Calculated properties

| Crystal | Symmetry | Case | Functional | Remark | Result |
|---|---|---|---|---|---|
| Si0.5Ge0.5(100)-(2×1), with one H on each dimer atom, then modified (H replaced by F: 4.9 per nm²) | - | recoil ejection of SiF3 from the surface, kick along the outward normal to the group SiF3 as a whole, which has 1 Si-Ge bond to the surface and whose Si lies 0.89 Å below the highest atom, 1.22 nm² cell at 0 K, one trajectory after a recoil of 4.057 eV | r2SCAN molecular dynamics | - | maximum substrate atom displacement at the moment of SiF3 escape 0.68 Å |
| HCl on β-Si3N4(0001) with surface coverages of 6.0 NH2/nm² and 6.0 NH/nm² | - | coverage 0.67 per nm², intact | ωB97M-V//r2SCAN+rVV10 | not checked against measurements; at best metastable, as a reacted form is lower in r2SCAN+rVV10 | adsorbate binding energy Eb (more negative = stronger binding) -0.14 eV |
| reactant complex of the gas-phase ligand exchange WH2Cp2 + Al(CH3)2Cl → WHCp2Cl + AlH(CH3)2 | - | singlet | PBE0-D3(BJ)//ωB97X-D3(BJ) | not checked against measurements | enthalpy minus the summed enthalpies of the isolated reactants, all at 298 K -92.2 kJ/mol |
| cristobalite-like germanium diselenide | I-42d | interstitial Si atom | r2SCAN+rVV10 | - | silicon Bader net charge at a total defect charge of +2 0.89 e; silicon Bader net charge at a total defect charge of +1 1.77 e; silicon Bader net charge at a total defect charge of 0 1.60 e; silicon Bader net charge at a total defect charge of -1 1.65 e; silicon Bader net charge at a total defect charge of -2 1.37 e |